DFT results

We ran r²SCAN ΔSCF on r²SCAN+rVV10 geometries on an O atom (in C5H13O2Si; bonded to C and Si, and to Hf of the surface; one of 2 alike) of the adsorbed product of the step O-H* + Si(nPr)(OMe)3 → O-Si(nPr)(OMe)2* + MeOH on hydroxyl-covered monoclinic HfO2(-111) with OH densities of 2.3 nm⁻² (terminal) and 2.3 nm⁻² (bridging) (coverage 0.76 per nm²) (remark: its lab check passed, but had no case like this; the product may have lower forms) and found that its core-level O 1s binding energy (from the vacuum level of the adsorbate-free surface, calibrated to one measured line) is 537.34 eV, its core-level O 1s binding-energy shift (relative to the substrate's own line) is 2.13 eV, its initial-state part of the O 1s shift (relative to the substrate's own line) is 1.12 eV and its final-state (screening) part of the O 1s shift (relative to the substrate's own line) is 1.01 eV.

We ran r²SCAN ΔSCF on r²SCAN+rVV10 geometries on an O atom (in C6H20HfN3O3Sn; bonded to Sn and Hf; accepting an H bond from O) of the adsorbed product of the step Hf-O-H* + Sn(NMe2)4 → Hf-O-Sn(NMe2)3* + HNMe2 (earlier: HfCl4 binds at O-H and loses Cl as HCl, then H2O replaces the grafted group's Cl with OH, releasing HCl (three times)) on α-cristobalite SiO2(101) slab with single (Q3) silanols at a coverage of 4.9 nm⁻² (coverage 0.61 per nm²) (remark: its lab check passed, but had no case like this; the product may have lower forms) and found that its core-level O 1s binding energy (from the vacuum level of the adsorbate-free surface, calibrated to one measured line) is 535.82 eV, its core-level O 1s binding-energy shift (relative to the substrate's own line) is -2.15 eV, its initial-state part of the O 1s shift (relative to the substrate's own line) is -0.83 eV and its final-state (screening) part of the O 1s shift (relative to the substrate's own line) is -1.32 eV.

When a surface O atom (bonded to 3 Ir, and to Al of the adsorbate; 0.1 Å above the adsorbate-free surface's top heavy atom) beside intact adsorbed AlCl3 on Ir(111)-(2×2) with 0.25 ML of O in fcc sites (coverage 0.98 per nm²) is calculated with PBEsol ΔSCF on r²SCAN+rVV10 geometries (remark: its lab check passed, but had no case like this), the core-level O 1s binding energy (from the Fermi level, calibrated to one measured line) is 530.85 eV.

We ran r²SCAN ΔSCF on r²SCAN+rVV10 geometries on a surface O atom (bonded to H and 3 Mg, and to Mg of the adsorbate; 0.1 Å above the adsorbate-free surface's top heavy atom; one of 2 alike) beside the adsorbed product of the step O-Mg(C5H5)* + H2O → O-Mg(OH)* + CpH (earlier: MgCp2 binds at O-H and loses Cp as CpH) on hydroxylated MgO(111), with 13.1 bridging OH per nm² (coverage 1.09 per nm²) (remark: its lab check passed, but had no case like this; the product may have lower forms) and found that its core-level O 1s binding energy (from the vacuum level of the adsorbate-free surface, calibrated to one measured line) is 534.78 eV, its core-level O 1s binding-energy shift (relative to the substrate's own line) is 2.55 eV, its initial-state part of the O 1s shift (relative to the substrate's own line) is 1.68 eV and its final-state (screening) part of the O 1s shift (relative to the substrate's own line) is 0.87 eV.

When an O atom (in O2; bonded to O, and to 2 Cu of the surface; one of 2 alike) of reacted O3 (split into O (on Cu) and O2 (on Cu)) on clean Cu(100) surface (coverage 0.99 per nm²) is calculated with PBEsol ΔSCF on r²SCAN+rVV10 geometries (remark: other products may be lower), the core-level O 1s binding energy (from the Fermi level, calibrated to one measured line) is 530.56 eV.

When a surface O atom (bonded to 3 Ru, and to Hf of the adsorbate; 0.5 Å above the adsorbate-free surface's top heavy atom) beside the adsorbed product of the step HfCl4 → HfCl3* + Cl* on O-precovered Ru(0001) (0.25 ML, hcp sites, 2×2) (coverage 0.99 per nm²) is calculated with RPBE ΔSCF on r²SCAN+rVV10 geometries (remark: its lab check passed, but had no case like this; the product may have lower forms), the core-level O 1s binding energy (from the Fermi level, calibrated to one measured line) is 530.22 eV.

We ran PBEsol ΔSCF on r²SCAN+rVV10 geometries on an O atom (in C4H12HfO4; bonded to C and Hf, and to Si of the surface) of reacted Hf(OMe)4 (inserted into a surface Ge-Si bond) on Si0.5Ge0.5(100)-(2×1):H with one H per dimer atom (coverage 0.82 per nm²) (remark: its lab check passed, but had no case like this; one random arrangement of the alloy; other products may be lower) and found that its core-level O 1s binding energy (from the vacuum level of the adsorbate-free surface, calibrated to one measured line) is 537.68 eV.

We ran PBEsol ΔSCF on r²SCAN+rVV10 geometries on a surface O atom (bonded to H and Si, and to B of the adsorbate; level with the adsorbate-free surface's top heavy atom) beside intact adsorbed BH3 on Si(100)-(2×1) slab with one OH at the same end of every dimer in a row and one H at the opposite end (coverage 0.85 per nm²) (remark: its lab check passed, but had no case like this) and found that its core-level O 1s binding energy (from the vacuum level of the adsorbate-free surface, calibrated to one measured line) is 537.99 eV.

When a surface O atom (bonded to 5 Al; 2.2 Å below the adsorbate-free surface's top heavy atom; one of 2 alike) beside reacted AlEt3 (split into C2H5Al (on O) and 2 × C2H5 (on Al)) on clean α-Al2O3(0001) (coverage 0.73 per nm²) is calculated with PBEsol ΔSCF on r²SCAN+rVV10 geometries (remark: its lab check passed, but had no case like this; other products may be lower), the core-level O 1s binding energy (from the vacuum level of the adsorbate-free surface, calibrated to one measured line) is 535.84 eV and the core-level O 1s binding-energy shift (relative to the substrate's own line) is 0.38 eV.

We ran HSE06 ΔSCF on r²SCAN+rVV10 geometries on an O atom (in HOZn; bonded to H and Zn, and to Zn of the surface) of the adsorbed product of the step O-ZnEt* + H2O → O-Zn(OH)* + C2H6 (earlier: ZnEt2 binds at O-H and loses Et as C2H6) on amorphous InGaZnO4 with a surface OH density of 6.9 nm⁻² (coverage 0.86 per nm²) (remark: its lab check passed, but had no case like this; one small patch, and a learned potential made the glass; the surface is metastable, as it has a lower form; the product may have lower forms) and found that its core-level O 1s binding energy (from the vacuum level of the adsorbate-free surface, calibrated to one measured line) is 536.70 eV and its core-level O 1s binding-energy shift (relative to the substrate's own line) is 2.17 eV.

We ran PBEsol ΔSCF on r²SCAN+rVV10 geometries on an O atom (bonded to 2 C) of gaseous diethyl ether (Et2O) (isolated molecule) and found that its core-level O 1s binding energy (from the vacuum level, calibrated to one measured line) is 538.21 eV and its core-level O 1s binding-energy shift (relative to O bonded to 2 H in gaseous H2O) is -1.70 eV.

We ran PBEsol ΔSCF on r²SCAN+rVV10 geometries on an O atom (bonded to C, and to Ru of the surface; one of 2 alike) of intact adsorbed CO2 on clean (110) surface of RuAl (coverage 1.00 per nm²) (remark: its lab check passed, but had no case like this) and found that its core-level O 1s binding energy (from the Fermi level, calibrated to one measured line) is 530.89 eV.

When a surface O atom (bonded to H and Zn, and to In of the adsorbate; donating an H bond to O; 0.5 Å above the adsorbate-free surface's top heavy atom) beside the adsorbed product of the step O-H* + InMe3 → O-InMe2* + CH4 on hydroxylated (0001) slab of wurtzite ZnO (bridging OH: 5.6 nm⁻²) (coverage 0.92 per nm²) is calculated with r²SCAN ΔSCF on r²SCAN+rVV10 geometries (remark: its lab check passed, but had no case like this; the slab has an unscreened polarization field; the slab's own field lowers the top's lines by roughly 0.2 eV against the substrate's; the product may have lower forms), the core-level O 1s binding energy (from the vacuum level of the adsorbate-free surface, calibrated to one measured line) is 534.09 eV, the core-level O 1s binding-energy shift (relative to the substrate's own line) is 0.81 eV and the initial-state part of the O 1s shift (relative to the substrate's own line) is -0.18 eV.

When a surface O atom (bonded to 3 Ta; 2.8 Å below the surface's top heavy atom) of amorphous Ta2O5 with a surface OH density of 4.7 nm⁻² is calculated with r²SCAN ΔSCF on r²SCAN+rVV10 geometries (remark: its lab check passed, but had no case like this; one small patch, and a learned potential made the glass; the surface is metastable, as it has a lower form), the core-level O 1s binding energy (from the vacuum level, calibrated to one measured line) is 535.59 eV, the core-level O 1s binding-energy shift (relative to the substrate's own line) is 0.36 eV, the initial-state part of the O 1s shift (relative to the substrate's own line) is 0.22 eV and the final-state (screening) part of the O 1s shift (relative to the substrate's own line) is 0.14 eV.

We ran LAK ΔSCF on r²SCAN geometries on an O atom (bonded to 3 Hf at 2.04 to 2.18 Å; 2.5 Å from the defect's centre; 4.4 Å into the amorphous HfO2 from the electrode's outer plane) at interstitial O (4.3 Å into the amorphous HfO2 from the electrode's outer plane) in a stack of TiN(001)/amorphous HfO2/TiN(001) with an excess of 5.2 O atoms nm⁻² (remark: atoms' shifts narrowly missed their lab check; one small model of the interface; the stack has a lower, rebuilt form; includes a wider rearrangement of the stack; atoms move off their sites; the oxide's binding energies are probably too high) and found that its core-level O 1s binding energy (from the Fermi level, calibrated to one measured line) is 529.66 eV.

When an O atom (bonded to 3 Hf at 2.11 to 2.13 Å; 2.7 Å from the defect's centre; 4.3 Å into the amorphous HfO2 from the electrode's outer plane) at H on O's site (2.1 Å into the amorphous HfO2 from the electrode's outer plane) in a stack of amorphous HfO2 and amorphous SiO2 between TiN(001) electrodes with 1.7 more O per nm² is calculated with r²SCAN ΔSCF (remark: atoms' shifts narrowly missed their lab check; one small model of the interface; the oxide's binding energies are probably too high), the core-level O 1s binding energy (from the Fermi level, calibrated to one measured line) is 531.55 eV.